Calculated properties

Compound	Symmetry	Functional	Atomic volume [Å3/atom]
Ga3Mn4Zn	No. 47	r2SCAN	14.2